Simulation summary

transition-state theory on optB88-vdW//r2SCAN+rVV10 gives the reaction HfCl4 → HfCl3* + Cl* on clean (110)-oriented NiAl surface (cell footprint 0.92 nm², gas pressure set to 10 Pa) (remark: r2SCAN+rVV10 missed its lab check on sticking probabilities; the product can fall back, so it assumes a further step that takes 1 s) a log10(r_net / s⁻¹) per site at 150 °C, competing reactions neglected of -4.6, a log10(r_net / s⁻¹) per site at 250 °C, competing reactions neglected of -3.9, a log10(r_net / s⁻¹) per site at 350 °C, competing reactions neglected of -4.9 and a log10(r_net / s⁻¹) per site at 450 °C, competing reactions neglected of -5.9.

r2SCAN with semicore states predicts that an O atom (bonded to 4 Zn at 1.90 to 2.11 Å) in amorphous indium zinc oxide with an atomic In:Zn ratio of 2:1 (pristine, quenched model 1) (remark: such values missed their lab check; a learned potential made the glass) has a ¹⁷O QCC (C_Q) of 2.87 MHz.

LDA gives the polar Pca2₁ phase of HfO2 with 12.5 cat.% Sc and 12.5 cat.% Nb (no applied stress, random alloy modelled by one Hf24Sc4Nb4O64 SQS, single-domain, axis convention: 1 the longest axis, 3 parallel to P on the fluorite-referenced branch) (remark: not checked against measurements) an elastic stiffness coefficient c11 (Voigt notation) of 409 GPa, an elastic stiffness coefficient c22 (Voigt notation) of 404 GPa, an elastic stiffness coefficient c33 (Voigt notation) of 390 GPa, an elastic stiffness coefficient c23 (Voigt notation) of 135 GPa, an elastic stiffness coefficient c13 (Voigt notation) of 124 GPa and an elastic stiffness coefficient c12 (Voigt notation) of 161 GPa.

ωB97M-V//ωB97X-D3(BJ) gives the gas-phase dissociation Mo(allyl)(CO)⁺ → Mo(allyl) + CO⁺ (remark: not checked against measurements; a ground state's spin is unsure) a dissociation energy (T = 0 K) of 9.38 eV.

transition-state theory on optB88-vdW//r2SCAN+rVV10 predicts that the reaction [C4H12NSi]* + Ru(cymene)(chd) → [C4H12NSi]Ru(cymene)* + chd (Ru(cymene)(chd) = (1,3-cyclohexadiene)(p-cymene)ruthenium) at a full inhibitor layer of bis(dimethylamino)dimethylsilane (bound by SiMe2(NMe2)2 + H* → SiC4H12N* + C2H7N; 2.1 per nm²), less one molecule per cell, on amorphous SiO2 film surface with an areal OH density of 4.1/nm² (cell footprint 1.45 nm², gas pressure set to 10 Pa) (remark: not checked against measurements; from a constrained structure, not a true saddle; one patch of a glass that a learned potential made; other bonds change too; the reference layer relaxed to a lower form; the separated products may be too high; the slab has a lower form; the true top may be higher; with estimated vibrations) has a log10(r_net / s⁻¹) per site at 150 °C, competing reactions neglected of -20.0, a log10(r_net / s⁻¹) per site at 250 °C, competing reactions neglected of -16.7 and a log10(r_net / s⁻¹) per site at 350 °C, competing reactions neglected of -14.5.

HSE06 ΔSCF gives a Hf atom (bonded to 7 O at 1.98 to 2.59 Å; 4.8 Å into the amorphous HfO2 from the interface at the Ga face (0001) of GaN) in a stack of HfO2/GaN(0001) (remark: atoms' shifts narrowly missed their lab check; one small model of the interface; the frozen core made Hf's shifts 21% too large in test molecules) an EB − ⟨EB⟩ for Hf 4f (average taken inside the amorphous HfO2) of 0.24 eV.

ωB97M-V/SMD//B3LYP-D4 gives the SiH3–NHSiH3 + HF/H3O⁺ reaction in water (Si–N cleavage, cluster model of H-rich nitride or polysilazane) (3 extra explicit H2O, [preassociated etchant] = 1 M, associative mechanism) (remark: this method missed its lab check) a reactant-complex free energy at 25 °C, referenced to the free reactants of 18.7 kJ mol⁻¹, a ΔG at 25 °C from the separated reactants to the first transition state (Si–F bond formation with hydrogen transfer) of 24.4 kJ mol⁻¹, a Gibbs energy of the addition intermediate at 25 °C measured from the isolated reactants of -28.0 kJ mol⁻¹, a free energy of the second transition state (Si–N bond breaking) relative to the isolated reactants at 25 °C of -14.0 kJ mol⁻¹ and a relative Gibbs energy of the post-reaction complex (25 °C, separated reactants as zero) of -52.1 kJ mol⁻¹.

r2SCAN+rVV10 predicts that wurtzite AlN with Nd on 25% of the cation sites (stress-free, one quasi-random Al36Nd12N48 cell) has an average QTAIM atomic charge of Al of 2.48 e, an average QTAIM atomic charge of Nd of 1.84 e and an average QTAIM atomic charge of N of -2.32 e.

HSE06 (partly with r2SCAN force constants) + T-matrix predicts that F on C's site in 4H-SiC (P63mc) (4H polytype, hexagonal (h) C site, charge +3) (remark: not checked against measurements; the defect's scattering is probably a little low; a weak resonance can come from the cell's size; rough, as a distortion around the defect is nearly unstable) has a resonance frequency for phonon scattering of 3.6 THz.

HSE06 predicts that Ga on Si's site next to interstitial C in diamond cubic Si (Fd-3m) (charge 0, spin 1/2, about C2v symmetry, nucleus: Ga with 1 C at 1.92 Å and 2 Si at 2.32 Å, part of the defect, 1.92 Å from the atom with the most spin) (remark: the isotropic part lacks core polarization) has an isotropic hf interaction constant a of ⁶⁹Ga of -101 MHz and a b(⁶⁹Ga) (axial hf term, A∥ = a + 2b) of 0.67 MHz.

B2GP-PLYP-D3(BJ)//ωB97X-D3(BJ) predicts that the dissociation of TiH2 into TiH and H in the gas phase (remark: not checked against measurements) has a bond dissociation energy at 0 K of 2.65 eV.

r2SCAN+rVV10 gives antipolar orthorhombic Hf0.5Zr0.5O2 (space group Pbca) in which lanthanum substitutes for 6.25% of the cations and fluorine for 3.12% of the anions (zero stress, one Hf15Zr15La2O62F2 special quasirandom structure (SQS)) an effective CN of O of 3.4, a mean O bond length of 2.148 Å, an effective CN of F of 2.7 and a mean F bond length of 2.228 Å.

HSE06 (partly with r2SCAN force constants) + T-matrix and Boltzmann transport predicts that interstitial H in wurtzite BeO (P63mc) (charge -1, no free-carrier scattering, 1e20 defects/cm³, averaged over directions) (remark: the same calculation in r2SCAN missed its lab check on dopants that give free carriers; the defect's scattering is probably a little low) has a decrease in the lattice contribution to the thermal conductivity at 300 K of 46 % and an excess thermal resistivity at 300 K of 2.2 m K/kW.

r2SCAN gives F_{i} diffusion in IrO2 (P4_2/mnm) (highest-energy transition state of 3D migration, F with 2 Ir and 4 O neighbors, host O off-site) (remark: rough, from a coarse k-mesh) an Ω_rel of 9.2 Å³.

ωB97M-V/SMD//B3LYP-D4 gives the aqueous cleavage of the Si-N bond of Si(OH)3-NHSiH3 (a cluster model of silicon nitride) by NH2OH (by its O) (3 additional explicit H₂O, etchant at 1 mol L⁻¹, associative reaction path) (remark: this method missed its lab check; ωB97M-V's Si-N barriers are far below those from measured etch rates) a largest free energy barrier at 25 °C measured from the reactants or any preceding minimum of 80.9 kJ mol⁻¹, a log10 of the Eyring rate constant per bond (s⁻¹) at 25 °C and 1 M etchant of -1.4 and a log k2 (Eyring, per bond, k2 in M⁻¹ s⁻¹, 25 °C, infinite dilution) of -1.4.

HSE06 gives substitutional erbium in C (carbon) (Fd-3m) a minimum Er–C interatomic distance in charge state +2 of 1.90 Å, a magnitude of the Er displacement from its lattice site for defect charge +2 of 0.41 Å, a minimum Er–C interatomic distance in charge state +1 of 1.88 Å, a magnitude of the Er displacement from its lattice site for defect charge +1 of 0.44 Å, a minimum Er–C interatomic distance in charge state 0 of 1.92 Å and a magnitude of the Er displacement from its lattice site for defect charge 0 of 0.31 Å.

transition-state theory with Eckart tunneling on r2SCAN-D4//ωB97X-D3(BJ) predicts that the gas-phase oxidative addition MoCp2 + H2 → MoH2Cp2 (remark: the same calculation in ωB97M-V missed its lab check on rates; needs a change of spin, so may be far slower; may be far slower at low pressure; a path in another spin may be far faster) has a common logarithm of the limiting high-pressure second-order rate constant in cm³/(molecule·s) at 100 °C via the triplet pathway of -21.2, a common logarithm of the limiting high-pressure second-order rate constant in cm³/(molecule·s) at 200 °C via the triplet pathway of -19.0, a common logarithm of the limiting high-pressure second-order rate constant in cm³/(molecule·s) at 300 °C via the triplet pathway of -17.6 and a common logarithm of the limiting high-pressure second-order rate constant in cm³/(molecule·s) at 400 °C via the triplet pathway of -16.6.

r2SCAN+rVV10 gives anatase TiO2 ((001) film at +2% biaxial strain, space group I41/amd, the ideal anatase cell's axes a ≤ b) (remark: this method missed its lab check; r2SCAN+rVV10 missed a lab check of how strain shifts anatase's soft mode) a soft-mode wavenumber along a of 178 cm⁻¹, a wavenumber of the soft transverse optical phonon polarised along b of 178 cm⁻¹, a polar soft-mode frequency ωSM along c of 358 cm⁻¹, a relative weight of the soft mode in the phonon part of the permittivity (E ∥ a) of 0.95, a soft-mode share of the b-axis lattice permittivity of 0.95 and a soft-mode share of the c-axis lattice permittivity of 1.

PBEsol on r2SCAN geometries gives W migration by the vacancy mechanism in Zr (P63/mmc) (on Zr's site, paired with a vacancy of Zr) (remark: the same calculation in r2SCAN missed its lab check on differences between solutes) an activation energy of diffusion with equilibrium vacancies of 2.79 eV and an activation energy for diffusion with a frozen-in vacancy concentration of 0.61 eV.

RPBE gives the Ta vacancy on Si-terminated C40 TaSi2(10-12) (ideal cut, lowest-energy termination) (remark: not checked against measurements; uses lower magnetic states in which it wasn't relaxed; this ideal face wouldn't be stable in equilibrium) an effective formation energy (stoichiometric bulk reference, 300 °C) of 1.18 eV.

HSE06 gives Si on N's site in wurtzite AlN (P63mc) (charge +2, spin 3/2, about C3v symmetry, nucleus: Si with 4 Al at 2.39 to 2.42 Å, part of the defect and with the most spin) a spin-up minus spin-down electron count in the atom's Voronoi cell of 1.451 electrons, a s-orbital spin population in the atom's PAW sphere of 0.024 electrons, a p-orbital spin population in the atom's PAW sphere of 0.675 electrons and a d contribution to the site's PAW-sphere spin magnetisation of 0.014 electrons.

rev-vdW-DF2 predicts that SiCl2SiCl3 on Co/Si-terminated CoSi(100) (remark: this method missed its lab check; an adsorbate has partly split) has a formation energy relative to HCl(g), SiH4(g) and H2(g) of -6.21 eV.

HSE06 gives w-ZnO:Cd with Cd at 4.17% of cation sites (zero stress, one Zn46Cd2O48 special quasirandom structure (SQS)) (remark: not checked against measurements) a piezoelectrically stiffened longitudinal sound velocity along the c axis of 6.35 km s⁻¹.

r2SCAN gives InLa2Ni2 (Pbam) (relaxed using the r2SCAN functional, c the shortest axis and b the longest) an average Fermi velocity of 3.58 ×10⁵ m/s.

r2SCAN+rVV10//rev-vdW-DF2 gives the reaction SiH2Cl2* → SiHCl2* + H* on Si-terminated C54-TiSi2(111) precovered with 8.8 Si per nm² (1.36 nm² cell) (remark: the same calculation in rev-vdW-DF2 missed its lab check on clean surfaces' barriers) a barrier height from the adsorbed reactant to the transition state of 0.90 eV, a reverse activation energy relative to the separately adsorbed products of 1.61 eV and a saddle-point energy with respect to the gaseous reactant of 0.54 eV.

LAK ΔSCF on r2SCAN geometries gives a Ga atom (neighbours O at 1.84, 1.86 and 1.89 Å; H at 1.52 Å; nearest metal In at 3.05 Å; 1.52 Å from the defect) at an O vacancy holding one H (charge -1; as H on metal; the missing O was bonded to 2 In and 2 Ga; nearest metals In at 1.5 Å, Zn at 1.7 Å, In at 2.3 Å, Ga at 2.8 Å and Ga at 3.7 Å) in amorphous oxide with a metal composition of In:Ga:Zn = 4:2:3 (remark: not checked against measurements; a learned potential made the glass; metals trap two of the electrons, and in HSE06 such forms are almost never as stable as charge +1; without the cell's charged background, about 0.2 eV higher per unit of positive charge) a ΔBE(Ga 2p) relative to the Ga mean in the defect-free film of -0.07 eV.

PBEsol on rescaled r2SCAN geometries predicts that the Si-P pair (Si on Cu's site and P on Cu's site) in Cu (Fm-3m) (108-site supercell) (remark: the same calculation in r2SCAN missed its lab check on indium's pairs in Cu and Ag) has a binding energy Eb in the most energetically favorable arrangement identified (positive values indicate attraction) of -0.019 eV.

ωB97M-V//ωB97X-D3(BJ) gives gaseous MoCl5(NHMe2) (name: pentachloro(dimethylamine)molybdenum) (remark: not checked against measurements) a vertical electron affinity of 3.70 eV.

a collision-limit estimate on PBE0-D3(BJ) gives the gas-phase reaction W(CO)5(OH2) → W(CO)4(OH2) + CO (remark: not checked against measurements) a maximum possible log10 k∞ at 200 °C, k∞ in s⁻¹ of -1.3, a maximum possible log10 k∞ at 300 °C, k∞ in s⁻¹ of 2.0 and a maximum possible log10 k∞ at 400 °C, k∞ in s⁻¹ of 4.3.

PBEsol predicts that the Mo vacancy on Mo/Si-terminated A15 Mo3Si(211) (non-reconstructed surface, lowest-γ termination) (remark: not checked against measurements; this ideal face wouldn't be stable in equilibrium) has an effective formation energy (stoichiometric bulk reference, 300 °C) of 0.56 eV.

HSE06 predicts that NiAs-type BiPt (at the r2SCAN equilibrium geometry) has a resistivity–mean free path product for transport along a, constant-λ approximation of 8.88 ×10⁻¹⁶ Ω m², a (ρ₀λ)_c, constant mean free path of 12.8 ×10⁻¹⁶ Ω m² and a ρλ product (constant mean free path, from the direction-averaged conductivity) of 9.88 ×10⁻¹⁶ Ω m².

r2SCAN predicts that LiNbO3 (R3c) (LiNbO3-type phase, uniaxially strained normal to (0001), no Poisson relaxation) has an E_strain at tensile strain ε = 1.2% of 1.0 meV atom⁻¹, an E_strain at tensile strain ε = 3% of 6.6 meV atom⁻¹, an E_strain at tensile strain ε = 6% of 25.6 meV atom⁻¹ and an E_strain at tensile strain ε = 9% of 55.2 meV atom⁻¹.